| compound | space group | system | method | remark | result |
|---|---|---|---|---|---|
| amorphous Si3N4 with 4.3 NH2 and 4.3 NH per nm² | - | reaction N-H* + Hf(NMe2)4 → N-Hf(NMe2)3* + HNMe2 (Hf(NMe2)4 = tetrakis(dimethylamido)hafnium) at a full inhibitor layer of HCOOH (bound by HCOOH + NH2* → CHO2* + NH3; 4.3 per nm²), 1.16 nm² cell | ωB97M-V//r2SCAN+rVV10 | not checked against measurements; its edge-sharing tetrahedra may be unusually reactive; one patch of a glass that a learned potential made; the separated products may be too high; the slab has a lower form | reaction energy (from the separated reactants to the separated products) -1.01 eV |
| thermal ALD of Rh on Rh(111) from [RhCl(CO)2]2, then chd | - | doses: 10 Pa for 2 s then 100 Pa for 10 s, with 5 s purges, chd: 1,3-cyclohexadiene | a mean-field microkinetic model on RPBE//rev-vdW-DF2 (worse than guessing on published processes) | this model missed its lab check; the model has no sink for the precursor's carbon, so any that stays limits growth; unlimited, CVD-like growth from an endless supply of gas | net Rh growth per cycle (200 °C) 10 atoms/nm²; net Rh growth per cycle (300 °C) 880 atoms/nm²; net Rh growth per cycle (400 °C) 2700 atoms/nm² |
| the gas-phase reaction Al(CH3)3 + Si(OH)2(OSiH3)2 → Al(OSi(OH)(OSiH3)2)(CH3)2 + CH4 | - | second reactant: a molecular model of a geminal silanol; surface modeled: silica | PW6B95-D3(BJ)//ωB97X-D3(BJ) | not checked against measurements | activation enthalpy at 298 K (from separated reactants, singlet path) -32.6 kJ/mol |
| the reaction cyclo[C(CHC)CH(O)CCHCHCH]* → cyclo[C(CHC)CCHCHCCH(O)]* + H* on Ru(10-15) | - | - | harmonic transition-state theory on RPBE//rev-vdW-DF2 | - | log10 of the forward rate constant in s⁻¹ (200 °C) 6.4; log10 of the forward rate constant in s⁻¹ (300 °C) 7.6; log10 of the forward rate constant in s⁻¹ (400 °C) 8.4; log10 of the backward rate constant in s⁻¹ (300 °C, per site at unit coverages) 7.4 |
| ZnEt2 adsorbed on bare Cu2O(111) | - | coverage 0.81 per nm², intact | rev-vdW-DF2//r2SCAN+rVV10 | not checked against measurements; at best metastable, as a reacted form is lower in r2SCAN+rVV10 | adsorption energy (negative if bound) -1.50 eV |
| (0001) surface of LaF3 | - | ligand transfer F* + Al(CH3)3 → CH3* + AlF(CH3)2, which hands CH3 to a top La atom (originally bonded to 9 F), 1.33 nm² cell | ωB97M-V//r2SCAN+rVV10 | r2SCAN+rVV10 missed its lab check on barriers; a higher saddle may lie on the way; a lower path may exist; the ligand ends on another atom | overall barrier (largest rise from any state to a later one, desorption included) 2.41 eV |
| van der Waals stack of two identically oriented BN monolayers in the Ab Bc arrangement | - | sites lettered from the bottom, anions in capitals, in an applied vertical field D/ε0, positive upward, atoms held fixed, steps are vacuum above minus below, without the applied field's own drop | HSE06 on r2SCAN+rVV10 geometries | not checked against measurements | electrostatic potential step at -2 V/nm -699.4 mV; electrostatic potential step at 0 V/nm 108.7 mV; electrostatic potential step at 2 V/nm 918.3 mV |
| polar orthorhombic (Pca21) Hf0.5Zr0.5O2 with Be on 3.12% of the cation sites and compensating vacancies on 1.56% of the O sites | - | stress-free, one quasi-random Zr16Hf15BeO63 cell, uniform polarization reversal with the polar and spacer layers swapping roles | HSE06 on r2SCAN+rVV10 geometries | not checked against measurements; may be too low, as this method's own top may lie elsewhere; another path to the same state is lower | switching barrier 52.8 meV per formula unit |
| the gas-phase dissociation HfF2Cl2 → HfFCl2 + F | - | - | PBE0-D3(BJ)//ωB97X-D3(BJ) | not checked against measurements | bond dissociation energy at 0 K 6.73 eV |
| bilayer of a-HfO2 on top of a-Al2O3 | - | Hf atom (bonded to 4 O at 1.94 to 2.11 Å; 2.0 Å from the defect's centre; 0.7 Å into the amorphous HfO2 from the interface) at an O vacancy (charge 0; 1.0 Å into the amorphous Al2O3 from the interface) in a stack | PBEsol ΔSCF on HSE06 geometries | atoms' shifts narrowly missed their lab check; one small model of the interface; the frozen core made Hf's shifts 21% too large in test molecules | core-level Hf 4f binding-energy shift (relative to the mean line inside the amorphous HfO2 without the defect) -0.42 eV; initial-state part of the Hf 4f shift (relative to the mean line inside the amorphous HfO2 without the defect) -0.32 eV; final-state (screening) part of the Hf 4f shift (relative to the mean line inside the amorphous HfO2 without the defect) -0.10 eV |
| gaseous SnHI2⁻ | - | singlet, anion of: hydridodiiodotin | ωB97X-D3(BJ) | - | Hirshfeld charge on the Sn atom -0.03 e; Hirshfeld charge on the H atom -0.17 e; Hirshfeld charge on each I atom -0.40 e |
| bare RuAl(110) | - | surface Ru atom (bonded to 6 Al and 4 Ru, and to Cl of the adsorbate; 0.1 Å above the adsorbate-free surface's top heavy atom; one of 2 alike) beside reacted BCl3 (split into BCl2 (on Ru) and Cl (on Al and Ru)), coverage 1.00 per nm² | RPBE ΔSCF on r2SCAN+rVV10 geometries | its lab check passed, but had no case like this; other products may be lower | core-level Ru 3d5/2 binding-energy shift (relative to the substrate's own line) -0.02 eV |
| H2O2 adsorbed on bare Si0.5Ge0.5(100), with buckled dimers (p(2×2)) | - | coverage 0.82 per nm², intact | RPBE-D3//r2SCAN+rVV10 | the same calculation in r2SCAN+rVV10 missed its lab check; one random arrangement of the alloy; at best metastable, as a reacted form is lower in r2SCAN+rVV10 | adsorption energy (negative if bound) -0.62 eV |
| cleavage of iodine from surface-bound SiF2I, with SiF2 and I both staying adsorbed, on NbSi2(10-12) terminated by silicon | - | - | RPBE//rev-vdW-DF2 | - | activation barrier from the adsorbed reactant 0.13 eV |
| Ni substituting for W at the Σ9 (114)[1-10] symmetric tilt grain boundary in bcc W | - | one Ni atom per 0.21 nm² of boundary, pulled along its normal at 0 K with the lateral lattice held, 34-site bicrystal 4.5 Å across at its narrowest with boundaries 13 Å apart, strain counted from the clean bicrystal's length, tension positive | r²SCAN | - | normal stress (at 0% strain) 11.8 GPa; normal stress (at 3% strain) 20.8 GPa; normal stress (at 6% strain) 27.6 GPa; normal stress (at 9% strain) 31.3 GPa |
| freestanding (100)-oriented film of θ-phase Al2O3 (C2/m, 6 cation layers thick) | - | indexed on a 11.8 × 2.9 × 5.6 Å cell, bare | PBEsol on r2SCAN+rVV10 geometries | not checked against measurements | surface energy (mean of both faces) 0.73 J/m²; energy relative to the bulk α (corundum, R-3c) phase 218.4 meV per cation; energy of the crystal that it was cut from relative to the bulk α (corundum, R-3c) phase 94.7 meV per cation; magnitude of the difference between its faces' vacuum levels 0.00 eV |
| IrAl | Pm-3m | interstitial S, most stable site, S next to 2 Al and 3 Ir, S taken from S2 gas | r²SCAN | not checked against measurements; the real crystal is probably full of vacancies, unlike this ideal one; the small cell strains the interstitial, raising its energy | solution energy (without zero-point energy) 6.29 eV; solution energy (with zero-point energy) 6.35 eV |
| CuAl2 (copper dialuminide) | I4/mcm | C_{i} center | r²SCAN | - | relaxation volume (192-site supercell) 7.9 Å³; distance from the defect atom to the nearest Al atom 1.96 Å |
| the third intermediate in the aqueous cleavage of the Si-N bond of Si(NH2)2F-NHSiH3 (a cluster model of silicon nitride) by F⁻ | - | 6 further explicit waters, etchant at 1 mol/L, associative path; at this point: adduct | ωB97M-V/SMD//B3LYP-D4 | - | Si-N Wiberg bond order (bond to the leaving group) 0.75; intrinsic atomic orbital charge on the central Si 1.80 e; intrinsic atomic orbital charge on the leaving N -1.18 e; Si-O Wiberg bond order (new bond) 0.70 |
| am-In2O3 | - | O atom (bonded to 4 In; 3.79 Å from the defect) (the lower in coupling of 2 such) at an O vacancy holding two H (charge 0; as two H on metals; the missing O was bonded to 4 In; nearest metals In at 2.0 Å, In at 2.2 Å, In at 2.3 Å, In at 2.6 Å and In at 3.7 Å) | LAK on r2SCAN geometries | such values missed their lab check; a learned potential made the glass | quadrupole coupling C_Q of ¹⁷O -2.02 MHz |
| gas-phase dissociative electron attachment e⁻ + MoEtCl3 → MoCl3 + C2H5⁻ | - | - | ωB97M-V//ωB97X-D3(BJ) | not checked against measurements | thermochemical threshold energy at 0 K 2.37 eV |
| a shorted capacitor of polar (Pca21) Hf0.5Zr0.5O2 (111) between Ru(0001) electrodes | - | 6 cation planes thick, ordered alloy, hcp Ru strained to fit the film, abrupt single-domain model, polarization counted from cubic fluorite, with 1/2 H added for each outermost cation at its top interface | RPBE on r2SCAN+rVV10 geometries | not checked against measurements; such voltages were far off in lab checks, mostly with the wrong sign | built-in voltage (top electron barrier minus bottom, at zero displacement field) -0.02 V |
| fluorinated β-Ga2O3 (010) surface with an F coverage of 11.6 nm⁻² | - | ligand transfer F* + SiHCl(CH3)2 → H* + SiFCl(CH3)2, which hands H to a top Ga atom (originally bonded to 3 F and 2 O), 1.37 nm² cell | r2SCAN+rVV10 | this method missed its lab check on barriers; the surface is metastable, as it has a lower form | activation barrier (from the adsorbed state) 0.52 eV; transition-state energy (relative to the separated reactants) -0.53 eV; reverse barrier (from the adsorbed products) 0.96 eV; overall barrier (largest rise from any state to a later one, desorption included) 0.99 eV |
| Ti in place of one Pt atom 1.0 Å below the Si-terminated PtSi(011) surface | - | axes b < a < c | rev-vdW-DF2 | - | height of Ti above the clean surface's top atoms -0.54 Å; displacement of Ti from the lattice site 0.44 Å; distance from Ti to the nearest Si 2.48 Å; distance from Ti to the nearest Pt 2.81 Å; Bader charge of Ti 1.22 e; largest displacement of a host atom 0.21 Å |